r2SCAN gives a Si atom occupying an O lattice site in bixbyite In2O3 [Ia-3, no. 206] (net charge +4, off-centre Si in the optimised geometry, akin to an interstitial with an adjacent vacancy) an off-center displacement of Si of 2.70 angstrom.

r2SCAN on HSE06 geometries predicts that Li on Ga's site in beta-Ga2O3 [C2/m] (charge -1, spin 1/2, on the Ga site with 4 O at a mean 1.84 Å, about Cs symmetry) has a N↑ − N↓ summed over all Ga atoms of -0.02 electrons, a N↑ − N↓ summed over all Li atoms of 0.00 electrons and a N↑ − N↓ summed over all O atoms of 1.02 electrons.

transition-state theory with Eckart tunneling on ωB97M-V//ωB97X-D3(BJ) gives the vapor-phase conversion of Ti(CH3)Cl3 and SiH2Cl2 into TiH(CH3)Cl2 and SiHCl3 by exchange of ligands (remark: not checked against measurements) a log10(k∞/cm³ molecule⁻¹ s⁻¹) at 100 °C of -30.5, a log10(k∞/cm³ molecule⁻¹ s⁻¹) at 200 °C of -27.2, a log10(k∞/cm³ molecule⁻¹ s⁻¹) at 300 °C of -25.1 and a log10(k∞/cm³ molecule⁻¹ s⁻¹) at 400 °C of -23.5.

r2SCAN on r2SCAN+rVV10 geometries gives a surface Si atom (bonded to 5 Si; 1.1 Å below the adsorbate-free surface's top heavy atom) beside reacted AlMe3 (split into C2H6Al (on Si) and CH3 (on Si)) on bare Si(111), with adatoms and rest atoms (2×2) (coverage 0.65 per nm²) (remark: the real surface's full reconstruction is left out; other products may be lower) a net Bader charge of the silicon atom in the ground state of -0.12 e and a Bader charge on Si in the core-hole state, including the charge of the hole of -1.04 e.

r2SCAN+rVV10 gives interstitial Ta in cristobalite-like GeSe2 [I-42d, no. 122] (remark: the spin is unsure; a lower state may be missing) a local magnetic moment on the Ta atom in charge state +2, within its PAW sphere of 0.59 Bohr magnetons, a local magnetic moment on the Ta atom in charge state 0, within its PAW sphere of 0.55 Bohr magnetons and a local magnetic moment on the Ta atom in charge state -2, within its PAW sphere of 0.53 Bohr magnetons.

r2SCAN+rVV10 gives the reaction Cl* + H* → HCl(g) (recombinative desorption) at two top atoms that face each other across a trough (Ga-Cl and P-H) on GaP(110), otherwise clean (1.25 nm² supercell) a zero-point contribution to the reaction energy, products at infinite separation of -0.07 eV.

r2SCAN gives a Ga atom (bonded to 5 O; 3.70 Å from the defect) at an O vacancy holding one H (charge -1; as H on metal; the missing O was bonded to 3 Ga and 1 Zn; nearest metals Ga at 1.6 Å, Ga at 1.7 Å, Ga at 2.3 Å, Zn at 2.6 Å and Ga at 3.4 Å) in amorphous Ga-Zn-O with Ga:Zn = 5:1 (remark: such values missed their lab check; a learned potential made the glass; metals trap two of the electrons) a NQCC C_Q for Ga-71 of 20.6 MHz and an EFG asymmetry parameter η of 0.44.

PBEsol on HSE06 geometries gives a Cd atom occupying a Hf lattice site in monoclinic HfO2 (charge -1, spin 1/2, about C1 symmetry, nucleus: O with 3 Hf at 2.13 to 2.20 Å and 1 Cd at 2.35 Å, 2.67 Å from the atom with the most spin) (remark: this charge is never the stable one) a ¹⁷O A_iso of -2.56 MHz, an axial component of the ¹⁷O hyperfine tensor, (A∥ − A_iso)/2 of -5.92 MHz, a CQ(¹⁷O) of -0.91 MHz and a Voronoi spin population of the atom of 0.036 electrons.

rev-vdW-DF2 predicts that the reaction HCOOH* → HCO* + OH* on Mo(110) precovered with 1.1 PhMe per nm² (surface cell area 1.75 nm²) (remark: this method missed its lab check on clean surfaces' barriers; the clean surface's cell may differ in width) has a change in transition-state energy from the clean surface, with both energies relative to the gas of 0.08 eV.

PW6B95-D3(BJ)//ωB97X-D3(BJ) predicts that the gas-phase reaction SiH2ClCH3 + H2 → SiH3Cl + CH4 (remark: the same calculation in ωB97M-V missed its lab check on activation energies) has a Δ‡H at 298 K (singlet PES, referenced to separated reactants) of 269.5 kJ/mol.

PBEsol gives Ti on Ag's site at the 1/2⟨110⟩ edge dislocation in Ag [Fm-3m] (Burgers vector 1/2⟨110⟩, line along ⟨112⟩, glide plane (111), one defect per 9.9 Å of line) a Ti nearest-neighbour distance at the dislocation core of 2.78 angstrom, a q_Löwdin(Ti) at the dislocation core of 0.11 e, a lowest-energy site to core center distance of 6.3 angstrom and a ΔV/V (Voronoi) of its most favorable site in the clean core of -1.3 %.

B3LYP-D4/C-PCM predicts that the second transition state in the aqueous cleavage of the Si-O bond of Si(OH)2-O in the ring Si(OH)2O(SiH2O)2 (a cluster model of strained SiO2) by HO2⁻ (keeping its O-O bond) (3 further explicit waters, etchant at 1 mol/L, associative path; at this point: Si-O breaks) has a r(Si–O_leaving) of 2.301 angstrom and a magnitude of the imaginary wavenumber of 204 1/cm.

PBEsol on HSE06 geometries gives the Ca–Hf complex (Ca(Al)–Hf(Al)) in α-Al2O3 (charge -1, spin 1/2, about C3 symmetry, nucleus: Al with 6 O at 1.85 to 1.98 Å, 5.12 Å from the atom with the most spin, mean of 3 alike) a ²⁷Al CQ of 2.19 MHz and a Voronoi spin population of the atom of 0.001 electrons.

HISS predicts that silicon on the hafnium site near the interface of o-Hf0.5Zr0.5O2(100) on a-SiO2 (interface 1, depth 0.1 Å into a-SiO2, 6 oxygen neighbors) (remark: one site in one model; shallow levels aren't counted; includes a wider rearrangement of the stack) has a q_stable at EF = E_VBM of orthorhombic Hf0.5Zr0.5O2 of 0.00 e and a stable charge q for EF at the CBM of orthorhombic Hf0.5Zr0.5O2 of -2 e.

HSE06 predicts that the Mg–vacancy complex (Mg(Al)–V(Al)) in AlN (charge 0, spin 1, about Cs symmetry, nucleus: Al with 4 N at 1.83 to 1.89 Å, 1.89 Å from the atom with the most spin, mean of 2 alike) (remark: the ground state is unsure; may be spin-contaminated; the isotropic part lacks core polarization) has a smallest-magnitude principal value of the ²⁷Al hyperfine tensor of -12.5 MHz, an intermediate-magnitude principal value of the ²⁷Al hyperfine tensor of -14.1 MHz and a principal ²⁷Al hyperfine coupling of largest magnitude of -14.8 MHz.

HISS gives an O vacancy with added N near the interface of Al2SiO5 on GaN(0001) (0.8 Å into the amorphous Al2SiO5 from interface 1, the Ga face, (0001), of GaN against Al2SiO5) (remark: one site in one model; a lower structure may be missing; not checked against measurements) an energy required to remove the N atom to a free neutral atom at fixed defect charge +2 of 2.21 eV, a binding energy with respect to free atomic nitrogen (positive if favorable) for a Fermi level at the GaN valence band edge of 2.30 eV and a N binding energy relative to the gas-phase atom (positive when bound, EF midway between the VBM and CBM of GaN) of 3.12 eV.

PBEsol gives the band of the Mo-O stretch of O bonded to Mo (one mode per cell) at the reacting site before the step MoO2Cl* → MoO2* + Cl* (earlier: MoO2Cl2 dissociates at its bond to Cl) on clean anatase TiO2(101) (cell area 1.2 nm²) (remark: not checked against measurements; rough, from few k-points) an infrared band strength per cell, summed over the two in-plane axes of 61 km/mol.

HSE06 gives C on As's site next to Ga on As's site in zinc-blende GaAs [F-43m] (charge 0, spin 1/2, about Cs symmetry, nucleus: Ga with 4 As at 2.45 to 2.48 Å, 6.04 Å from the atom with the most spin, mean of 2 alike) (remark: probably depends on the cell's size; the isotropic part lacks core polarization) an isotropic hf interaction constant a of ⁶⁹Ga of 16.6 MHz and an axial hyperfine coupling constant b of ⁶⁹Ga (with A∥ = a + 2b) of 4.58 MHz.

collision-limit rate theory on r2SCAN-D4//ωB97X-D3(BJ) gives the gas-phase ligand exchange Hf(N(CH3)2)4 + Zn(C2H5)2 → Hf(N(CH3)2)3(C2H5) + Zn(N(CH3)2)(C2H5) (remark: not checked against measurements; no saddle was found, and the real rate may be far lower) a log10 of an upper limit on the rate constant (cm³ molecule⁻¹ s⁻¹) at 100 °C in the high-pressure limit of -18.6, a log10 of an upper limit on the rate constant (cm³ molecule⁻¹ s⁻¹) at 200 °C in the high-pressure limit of -16.5, a log10 of an upper limit on the rate constant (cm³ molecule⁻¹ s⁻¹) at 300 °C in the high-pressure limit of -15.1 and a log10 of an upper limit on the rate constant (cm³ molecule⁻¹ s⁻¹) at 400 °C in the high-pressure limit of -14.1.

r2SCAN+rVV10//rev-vdW-DF2 gives the TiF4* + SiI3* → TiF3* + SiFI3* step on the (0001) surface of Ti5Si3 with mixed Si/Ti termination (remark: the same calculation in rev-vdW-DF2 missed its lab check; run without spin, with rev-vdW-DF2's change with spin added; the program warned about an electronic state; the top lies below the separated reactants or products) an activation energy Ea (reference: reactants adsorbed separately) of 1.94 eV.

rev-vdW-DF2 predicts that the band of the O-C stretch of CH3 bonded to O (mixed with the Si-O stretch of O bonded to C and Si; 3 modes per cell) at the reacting site after the step O-H* + Si(nPr)(OMe)3 → O-Si(OMe)3* + C3H8 on α-cristobalite SiO2(101) with 4.9 single silanols per nm² (1.6 nm² cell) (remark: not checked against measurements; the product may have lower forms) has an IIR per cell (E ⊥ surface) of 220 km/mol.

harmonic transition-state theory on RPBE//rev-vdW-DF2 gives the reaction Co(EtCp)2* → Co(cyclo[C(CHCH3)CHCHCHCH])(EtCp)* + H* on Si-terminated CoSi2(111) precovered with 5.4 Cl per nm² (surface cell area 1.49 nm²) (remark: includes a transfer of charge that depends on the cell, and is probably overstated; may be too fast, as any rise to the separated fragments isn't counted) a log₁₀ of the forward rate constant kf (s⁻¹) at 200 °C of -0.7, a log₁₀ of the forward rate constant kf (s⁻¹) at 300 °C of 1.7 and a log₁₀ of the forward rate constant kf (s⁻¹) at 400 °C of 3.4.

r2SCAN with a full core hole gives an O atom (neighbours In at 2.04 Å (which has 5 O), In at 2.12 Å (5 O), In at 2.27 Å (6 O); 3.03 Å from the defect) at an O vacancy (charge +2; the missing O was bonded to 4 In; nearest metals In at 2.6 Å, In at 2.7 Å, In at 2.7 Å, In at 2.8 Å and Zn at 3.4 Å) in amorphous In-Zn oxide (In:Zn = 1:1) (remark: such values missed their lab check; a learned potential made the glass; includes a lasting rearrangement of the glass) an O K-edge absorption onset shift relative to the same atom without the defect of 0.08 eV and an O K-edge absorption centroid shift relative to the same atom without the defect of -0.05 eV.

optB88-vdW//rev-vdW-DF2 predicts that N(CH3)3* → CH3N(CH2)CH3* + H*, Al/Cu-terminated θ-CuAl2(101) (remark: the same calculation in rev-vdW-DF2 missed its lab check) has an Ea from the adsorbed reactant of 1.65 eV and an apparent activation barrier, referenced to the gas-phase reactant of 0.55 eV.